Calculated properties

Task: estimate the rev-vdW-DF2 result for interstitial nitrogen just below the aluminum-terminated (110) surface of Al₃Ti (N coverage 10.0 atoms/nm² (7 per cell), most weakly bound atom at its most stable site 2.15–5 Å below the surface, the rest staying adsorbed) (remark: the layer reconstructs the surface, and other reconstructions may be lower; a whole plane shifted sideways, so it may depend on the slab's size).
Answer: lowest of the three vibrational frequencies of N (host atoms fixed) 369 cm⁻¹, intermediate frequency among the three frozen-host vibrational modes of the nitrogen atom 469 cm⁻¹ and vibrational wavenumber of N in the frozen host (highest of its three modes) 609 cm⁻¹

Task: estimate the DFT-LDA result for polar o-phase HfO₂ (Pca2_1) doped with Mg on 3.12% of cation sites, with 1.56% of the O sites vacant for charge compensation and a further 3.12% vacant uncompensated (zero stress, single Hf₃₁MgO₆₁ SQS, single domain, axis 1 ∥ long axis, axis 3 ∥ P (fluorite reference)) (remark: not checked against measurements).
Answer: elastic constant C44 87 GPa, elastic constant C55 90 GPa and elastic constant C66 128 GPa

Q: What does PBEsol on r2SCAN geometries give for vacancy-mediated migration of Sn in TaC in Fm3̄m, cubic (substitutional on the Ta site, paired with V_Ta) (remark: not checked against measurements)?
A: The impurity–vacancy binding energy (positive if attractive) is 0.11 eV.

Task: estimate the r2SCAN+rVV10 result for the band of the Si-O stretch of OH bonded to Si (mixed with the bend of OH bonded to Si; motion of the slab's own bonds; 5 modes per cell) at the reacting site before the step O-H* + HfCp(NMe2)3 → O-Hf(NMe2)3* + CpH on α-cristobalite SiO2(101) with 4.9 single silanols per nm² (1.6 nm² cell).
Answer: mean bond length ⟨r⟩ of the stretching bonds 1.630 Å, Cartesian interatomic force constant along the bond 26.4 eV/Å² and weight of the assigned motion in the band 51 %

Task: estimate the PBEsol ΔSCF on r2SCAN+rVV10 geometries result for a C atom (bonded to O and Co, and to N of the surface) of intact adsorbed CoCp(CO)2 on pristine AlN (101̄0) facet (surface coverage 1.08 nm⁻²) (remark: its lab check passed, but had no case like this; less sure, as electrons probably drifted into a level that the hole pulls down).
Answer: C 1s BE (vs. E_vac of the adsorbate-free surface, one-point calibration to experiment) 292.13 eV

Task: estimate the r2SCAN+rVV10 result for Sn_4 on clean GaAs(110) (lowest-energy structure lying parallel to the surface) (remark: the flat form isn't level).
Answer: d_min(Sn-Sn) in the cluster 2.78 Å, shortest bond length to surface As 2.77 Å, overall charge state of the cluster from Bader charge analysis 0.89 e, ms of the cluster (Hirshfeld, net) 0.0 μ_B and binding energy of the cluster to the surface, relative to the free cluster in the same frozen geometry (positive if bound) 5.91 eV

Q: What does G0W0@ωB97X-D3(BJ)//ωB97X-D3(BJ) give for gaseous Ca(OH)2 (name: dihydroxocalcium) (remark: not checked against measurements)?
A: The electron binding energy of occupied level 2, numbered downward from the highest with degenerate levels taken together is 10.3 eV, the electron binding energy of occupied level 3, numbered downward from the highest with degenerate levels taken together is 14.3 eV, the electron binding energy of occupied level 4, numbered downward from the highest with degenerate levels taken together is 15.3 eV and the electron binding energy of occupied level 5, numbered downward from the highest with degenerate levels taken together is 28.3 eV.

Q: What does r2SCAN ΔSCF on r2SCAN+rVV10 geometries give for a surface O atom (bonded to 3 Ru, and to Nb of the adsorbate; 0.1 Å above the adsorbate-free surface's top heavy atom) beside intact adsorbed NbCl5 on Ru(0001), with a quarter layer of O in hcp hollows (2×2) (coverage 0.99 per nm²) (remark: its lab check passed, but had no case like this)?
A: The BE(O 1s) relative to the Fermi edge with single-line experimental calibration is 530.92 eV.

Task: estimate the HSE06 hybrid DFT result for C on O's site in hexagonal La2O3 in P-3m1 (net spin 2 μB at charge +2 and 1 μB at charge +1) (remark: one charge is never the lowest (negative U)).
Answer: charge-state transition level (1+/2+) referenced to the VBM 3.00 eV and charge-state transition level (1+/2+) under the CBM 2.24 eV

Task: estimate the rev-vdW-DF2 result for the band of the antisymmetric Ru-C stretch of C bonded to O and Ru (mixed with the skeletal bend at C bonded to three C and Ru; 2 modes per cell) at the reacting site after the step Ru(dmbd)(CO)3 → Ru(dmbd)(CO)2* + CO* (dmbd = 2,3-dimethylbutadiene) on pristine Al(111) (lateral cell size 1.1 nm²) (remark: such values missed their lab check in r2SCAN+rVV10; the product may have lower forms).
Answer: harmonic vibrational frequency (intensity-weighted average) 476 cm⁻¹

Task: estimate the HSE06 on r2SCAN geometries result for an Ir atom dissolved interstitially in amorphous Zr₂Al₂O₇ (defect charge +2, EF at mid-gap, mean over cells (lowest-energy site in each)) (remark: not checked against measurements; a learned potential made the glass).
Answer: solution energy referenced to the isolated Ir atom -3.49 eV

Task: estimate the r2SCAN meta-GGA result for an O atom (bonded to 1 In and 3 Zn; 3.89 Å from the defect) at interstitial H (charge +1; as a hydroxyl; nearest metals Zn at 2.2 Å, Zn at 2.3 Å, Zn at 2.4 Å, Zn at 2.5 Å and Zn at 2.6 Å) in amorphous InZnO_x (In/Zn = 1/5) (remark: such values missed their lab check; a learned potential made the glass).
Answer: C_Q(¹⁷O) 2.36 MHz and quadrupole asymmetry parameter η 0.83

Q: What does r2SCAN+rVV10 give for a neutral Sb atom on N's site in H-covered AlN(0001)-2×2 with N adatoms (periodic cell with a 1.00 nm² cross section)?
A: The mean length of the Sb atom's bonds to the host (in the sixth atomic layer) is 2.48 Å.

Q: What does PBEsol on r2SCAN geometries give for interstitial Li in Ni3Si in Pm-3m (remark: not checked against measurements)?
A: The solution energy of Li relative to bulk Li is 3.62 eV.

Q: What does HSE06 hybrid DFT give for Sn on Ga's site next to a vacancy of N in wurtzite GaN in P63mc (charge +1, spin 1/2, about C1 symmetry, nucleus: Ga with 3 N at 1.92 to 1.94 Å, 3.4 Å from the atom with the most spin)?
A: The ⁶⁹Ga quadrupole coupling constant is 50.4 MHz, the η is 0.19, the net unpaired spin inside the atomic Voronoi polyhedron is 0.128 electrons, the Ns↑ − Ns↓ in the atom's PAW sphere is 0.022 electrons, the PAW-sphere p spin population of the atom is 0.041 electrons and the atomic d spin population ρd (PAW sphere) is 0.010 electrons.

Q: What does harmonic transition-state theory on RPBE//rev-vdW-DF2 give for SiH₄* → SiH₃* + H* on Br-precovered, Si-terminated tetragonal MoSi₂(112) (6.5 Br/nm²) (simulation cell of 1.24 nm² in the surface plane) (remark: the layer has a lower arrangement that the search missed; the surface itself rearranges; the layer rearranges into a higher form than its reference, and a lower one may exist)?
A: The log10 of the reactive uptake coefficient at 300 °C, excluding site blocking by the layer is -15.4.